Computed values

## thermal ALD of CoSi2 on Si-terminated CoSi2(111) from CoCp(CO)2, then SiH2I2, doses: 10 Pa for 2 s then 100 Pa for 10 s, with 5 s purges
a mean-field microkinetic model on r²SCAN+rVV10//rev-vdW-DF2 (worse than guessing on published processes) results
remark: this model missed its lab check; growth from the precursor alone may be false; the model has no sink for the precursor's carbon, so any that stays limits growth; some by-products' volatility is assumed; no growth of CoSi2, with solid C favoured; that may be false, as this functional puts deposition too far uphill; not yet steady
net Co growth per cycle (300 °C): 0.00 atoms/nm²
net Si growth per cycle (300 °C): 0.029 atoms/nm²
net Co growth per cycle (400 °C): 0.017 atoms/nm²
net Si growth per cycle (400 °C): 0.033 atoms/nm²